Simulation summary

HSE06 gives NbSi in Fm-3m (remark: doubtful: it includes the strain energy of another functional's geometry) a structural energy difference relative to the Cmcm form of 391.6 meV/atom.